| crystal | space group | case | theory | strain-induced change in total energy [meV per atom] | average of the two in-plane principal stresses (tension taken as positive) [GPa] |
|---|---|---|---|---|---|
| CoNiPd | Imm2 | biaxially strained by +1.6% in the (001) plane | MACE-MPA-0 (machine-learned potential) | 6.092 | 4.769 |